Calculated properties

[HSE06] Ta substitution at Mo paired with a neighbouring H adatom, free-standing 2D 2H-MoSe2 (remark: the carrier is lower when delocalised; the same atoms are lower as another defect; such values missed their lab check): transition level ε(+/0) measured from the VBM = -0.30 eV, transition level ε(+/0) measured down from the CBM = 2.28 eV, ε(+1/0) − E_vac = -6.03 eV
[HSE06 on r2SCAN geometries] Cu interstitial in a-In2O3, mean over cells' lowest sites (remark: not checked against measurements; a learned potential made the glass; charge or spin leaves the guest in some cells; an electronic state is unsure; inside a band): transition level ε(2+/+) measured from the VBM = 2.12 eV
[HSE06] monoclinic HfO2 in P21/c, vacancy of Hf, net spin 0 μB at charge -2 and 1 μB at charge -3, in a metastable form at charge -3 (remark: one charge is never the lowest (negative U)): transition level ε(2−/3−) measured from the VBM = 2.36 eV, transition level ε(2−/3−) measured down from the CBM = 3.36 eV
[G0W0 from r2SCAN + r2SCAN relaxation energies] trigonal yttrium oxyfluoride, P_O (remark: an unsure finite-size correction; the host's gap may be too narrow; not converged with the cell's size; not checked against measurements): transition level ε(5+/3+) measured from the VBM = 3.18 eV, transition level ε(3+/+) measured from the VBM = 3.45 eV